Computed values

CoGa2Sc8 (space group C2/m, monoclinic) was studied in r²SCAN, where its states at the Fermi level equals 0.80 per eV per atom. Within r²SCAN, Mn2NiSi (space group I-4m2) is found to have a states at the Fermi level of 0.47 per eV per atom. Within r²SCAN, AlHfNi (space group P-62m, hexagonal) is found to have a states at the Fermi level of 0.30 per eV per atom. Within r²SCAN, Fe12N5 (space group P-31m) is found to have a states at the Fermi level of 0.60 per eV per atom. P2Y (space group P21/c, monoclinic) was studied in r²SCAN, where its states at the Fermi level equals 0.027 per eV per atom. Within r²SCAN, CoFeSn2 (space group P2/m, monoclinic) is found to have a states at the Fermi level of 0.38 per eV per atom. Within r²SCAN, Mg2Ni7Al12 (space group P-6) is found to have a states at the Fermi level of 0.34 per eV per atom. Hf2Mn2Ga (space group P4/mbm) was studied in r²SCAN, where its states at the Fermi level equals 0.61 per eV per atom. AsTe (space group P-3m1, trigonal) was studied in r2SCAN+rVV10, where its states at the Fermi level equals 0.043 per eV per atom. CoSb3Zr5 (space group P63/mcm, hexagonal) was studied in r²SCAN, where its states at the Fermi level equals 0.53 per eV per atom. Within r²SCAN, InOSc2 (space group Cmcm, orthorhombic) is found to have a states at the Fermi level of 0.41 per eV per atom. N5O2Zr5 (space group C2/m, monoclinic) was studied in r²SCAN, where its states at the Fermi level equals 0.085 per eV per atom.